When Mn2Ni9Bi (space group P4/mmm, No. 123) is calculated with DFT (r2SCAN), the states at the Fermi level per eV per atom of its element (Mn 3d) is 0.20, the states at the Fermi level per eV per atom of its element (Ni 3d) is 0.53, the states at the Fermi level per eV per atom of its element (Bi 6s) is 0.037 and the states at the Fermi level per eV per atom of its element (Bi 6p) is 0.30.
We ran DFT (r2SCAN) on the 99Ru Mössbauer parameters of V2FeRuAs2 (space group Pm, No. 6) and found that its mean isomer shift against Ru metal is -0.13 mm/s.
We ran DFT (r2SCAN) on ScRu2Ga2 (space group P4/mbm, No. 127) and found that its colour CIELAB (L*) is 80, its colour CIELAB (a*) is -4, its colour CIELAB (b*) is 13 and its colour CIELAB (C*) is 13.
When RuBi4I2 (space group I4/m, No. 87) is calculated with r2SCAN+rVV10, the formation energy is -0.22 eV/atom.
When YGeSi (space group Cmcm) is calculated with DFT (r2SCAN), the unscreened plasma energy of free electrons is 5.31 eV, the least unscreened plasma energy over polarisations is 2.67 eV, the lowest plasmon is 15.53 eV, the plasmonic quality −ε1/ε2 at 633 nm is 0.20, the sunlight absorbed by an opaque piece is 41 % and the daylight through a 10 nm film is 32 %.
We ran r2SCAN shifted to the HSE06 gap with spin–orbit coupling on YBi7Ti6O24 (space group P1) and found that its refractive index at long wavelengths is 2.37, its electronic permittivity is 5.63, its refractive index at 589 nm is 2.46, its birefringence at long wavelengths is 0.052, its birefringence at 589 nm is 0.062 and its Abbe number is 21.
When SrCaLa2Co (space group P4/mmm, No. 123) is calculated with DFT (r2SCAN), the permittivity at 633 nm (ε1) is -0.62 and the permittivity at 633 nm (ε2) is 16.
We ran r2SCAN with spin–orbit coupling on K4Na3AgCl8 (space group R-3m, No. 166) and found that its valence spin splitting is 0.00 meV, its valence spin splitting coefficient α is 0.00 eV Å, its conduction spin splitting is 0.00 meV and its conduction spin splitting coefficient α is 0.00 eV Å.